We ran r²SCAN on a (1 1 1) slab of BeSe (F4̄3m) (complementary Be and Se terminations from cleaving a 2.24 Å interplanar gap, 20.9 Å slab, geometry optimized with 1×1 periodicity) (remark: may depend on the slab's thickness) and found that its work function φ (on the side cut with Be outermost) is 2.89 eV and its work function φ (on the side cut with Se outermost) is 7.12 eV.